PBEsol+DMFT gives SrRhZn [P-6m2, No. 187] a largest long-lived d-shell local moment in the paramagnetic state of 0.015 μ_B, a max. instantaneous d moment of 0.920 μ_B and a mass enhancement factor of 1.061.